First-principles data

When Sn substituting for C at the 30° Shockley partial in carbon (C) (Fd-3m) (Burgers vector 1/6⟨112⟩, line along ⟨110⟩, glide plane (111), core structure: glide set, with its core atoms paired along the line, one defect per 10.1 Å of line) is calculated with r2SCAN, the distance from Sn to its nearest atom (at the core, charge 0) is 1.90 Å, the Löwdin charge of Sn (at the core, charge 0) is 1.35 e, the distance of its best site from the core's centre (charge 0) is 1.7 Å and the excess Voronoi volume of its best site in the clean core (charge 0) is 8.4 %. When substitutional Sn (Pd site) at the 1/2⟨110⟩ dislocation of edge character in palladium (Pd) (Fm-3m) (b = 1/2⟨110⟩, ξ ∥ ⟨112⟩, (111) glide plane, defect repeated periodically every 9.5 Å along the line) is calculated with PBEsol, the distance from Sn to its nearest atom (at the core) is 2.70 Å, the Löwdin charge of Sn (at the core) is -0.17 e, the distance of its best site from the core's centre is 3.5 Å and the excess Voronoi volume of its best site in the clean core is 3.8 %.